- ordered Hf₀.₅Zr₀.₅O₂ in Pc, substitutional lanthanum impurity at the hafnium site paired with a substitutional titanium impurity at the hafnium site (LaHf–TiHf), ordered alloy, ground-state structure in each charge state: r2SCAN (remark: the pair may not be bound; the supercell may bias an open shell's anisotropy; not checked against measurements) linear strain dependence of the formation energy under in-plane biaxial tension on (001), defect charge -3, Fermi level pinned at the valence band edge -223 meV/%, strain derivative of the defect formation energy under uniaxial tension along [100], charge state -3, Fermi level at the VBM -9 meV/%
- V_O + H near the interface of a-HfO₂ on a-Al₂O₃, within non-crystalline Al₂O₃, 5.0 Å from interface no. 1: HISS (remark: one site in one model; the same calculation in HSE06 missed its lab check) (+1/-1) charge transition level above the a-HfO₂ VBM 5.33 eV
- Si diffusing along the Σ11 (332)[11̄0] STGB of fcc Al: RPBE (remark: the same calculation in r2SCAN missed its lab check) sum of migration energy along [11̄0] and any defect formation energy 0.54 eV, sum of migration energy along [113̄] and any defect formation energy 1.05 eV, activation energy in the easiest direction minus the bulk value -0.57 eV, minimum Q_gb plus segregation energy, relative to lattice diffusion -0.81 eV
- perovskite SrZrO₃ with 1 substitutional Zr_Sr and 1 V_Sr in 8 formula units, most stable arrangement identified, unstressed, Pmm2 (No. 25): DD-PBE0 on r²SCAN+rVV10 geometries (remark: not checked against measurements) theoretical band-gap energy 5.67 eV
- cubic diamond (carbon), substitutional cobalt impurity (CoC), charge -1, spin 1, about C3v symmetry, nucleus: C with 4 C at 1.52 to 1.56 Å, 2.49 Å from the atom with the most spin, mean of 3 alike: r²SCAN on HSE06 geometries (remark: in a test radical the isotropic part was over 25% off the all-electron value) ¹³C isotropic hyperfine parameter a_iso -5.06 MHz, b(¹³C) (where A∥ = a + 2b) 0.69 MHz
- single Si atom on free-standing 1L h-BN with a four-atom vacancy of one B plus its three first neighbours: r²SCAN+rVV10 (remark: barely checked against measurements) E_b (most stable site, vs. free atom, positive when bound) 2.73 eV, ΔE vs a pristine-sheet adatom (deepest site) -1.99 eV
- B adatom on the mixed Al/Rh-terminated RhAl(110) surface, B at its most stable site, 1.3 atoms/nm²: rev-vdW-DF2 lowest of the three B normal-mode frequencies in a rigid host 259 1/cm, vibrational wavenumber of B in the frozen host (intermediate mode of three) 554 1/cm, wavenumber ν̃ of the highest of three localised boron vibrations in a static lattice 595 1/cm
- monoclinic zirconium oxide, substitutional sulfur impurity at the oxygen site (SO), charge -1, spin 1/2, on the O site with 3 Zr at a mean 2.09 Å, about C1 symmetry, nucleus: Zr with 7 O at 2.03 to 2.32 Å, 4.0 Å from the atom with the most spin: HSE06 (remark: hardly checked against measurements for such a metal; the orbital term is left out, and may be large; the isotropic part lacks core polarization) anisotropic component (A∥ − A_iso)/2 of the ⁹¹Zr hyperfine tensor 0.88 MHz
- fluorinated In₂O₃(111) surface of the bixbyite phase at a F coverage of 3.4 nm⁻², ligand transfer F* + SiBr4 → Br* + SiFBr3, which hands Br to a top In atom (originally bonded to 3 O and 3 F), surface unit cell of 1.78 nm²: HSE06-D3(BJ)//r²SCAN+rVV10 (remark: not checked against measurements) overall reaction energy, separated reactants to separated products -1.22 eV, E(adsorbed products) − E(separated reactants) -1.92 eV, ΔE_des of the gaseous product 0.70 eV
- aqueous cleavage of the Si-Ge bond of SiH2-Ge on an edge of a ten-atom cage cut from silicon and capped with H, as on a (100) face, with Si elsewhere (a cluster model of SiGe) by water, adduct-free direct route in pure H₂O, 3 explicit waters in addition to the reactants: LC-ωPBE-D3(BJ)/SMD//B3LYP-D4 (remark: this method missed its lab check) Gibbs free energy of the reactant complex relative to the separated reactants at 25 °C 17.0 kJ/mol, Gibbs energy of the first transition state relative to the separated reactants (Si-O forms, Si-Ge breaks and 2 H transfers, 25 °C) 111.5 kJ/mol, Gibbs energy with respect to the infinitely separated reactants of the intermediate with the bond cleaved and a new group attached to the centre at 25 °C 107.0 kJ/mol, G_rel of the 2nd TS (2 H transfers, T = 25 °C, zero at isolated reactants) 109.6 kJ/mol, Gibbs energy ΔG of the post-reactive complex relative to the reactants at infinite separation (25 °C) -2.9 kJ/mol
- surface reaction HI_ad → H_ad + I_ad on Mo(110) in the presence of 6.2 preadsorbed Br per nm², 1.12 nm² surface supercell: harmonic transition-state theory on RPBE//rev-vdW-DF2 (remark: the saddle is mainly another motion than the bond's breaking; the reactant is unbound in this method, so this means little) log10 k_fwd (s⁻¹) at 200 °C 12.3, log10 k_fwd (s⁻¹) at 300 °C 12.5, log10 k_fwd (s⁻¹) at 400 °C 12.6
- hydroxylated m-HfO₂(1̄11) with 2.3 terminal OH, 2.3 bridging OH and 2.3 H₂O per nm², surface O atom (bonded to H and Hf, and to Al of the adsorbate; level with the adsorbate-free surface's top heavy atom) beside the adsorbed product of the step O-H* + AlMe3 → O-AlMe2* + CH4, θ = 0.76 nm⁻²: r²SCAN+rVV10 (remark: the product may have lower forms) d(O–H) 0.97 Å, d(O–Hf) 2.20 Å, O–Al bond length to the adsorbate 1.81 Å